First-principles data

HSE06 run on Mn2Pt6Ni in #69, (001) facet, 11.6 Å thick layer (remark: not the ground state) finished: N(E) within ~0.2 eV of E_F = 0.334 states/eV per atom, spin polarization ratio near the Fermi energy = -5.18 %, largest atomic spin magnetic moment = 4.396 μB
rMS-RPBEl run on Sc6IrSb2 in #189, (10-10) facet, 13.2 Å thick layer finished: N(E) within ~0.2 eV of E_F = 1.093 states/eV per atom